- Pd11S2 [P-4m2]: DFT (r2SCAN) (remark: the magnetic order is undecided) magnetic moment 0.10 Bohr magnetons per atom
- Ca2Ti5O9 [Pmm2]: r2SCAN+U magnetic moment 0.00 Bohr magnetons per atom
- RbBa<sub>2</sub>IO<sub>6</sub> [R-3]: DFT (r2SCAN) magnetic moment 0.00 Bohr magnetons per atom
- Th<sub>2</sub>Ta<sub>2</sub>C<sub>3</sub> [C2/m]: DFT-PBEsol magnetic moment 0.00 Bohr magnetons per atom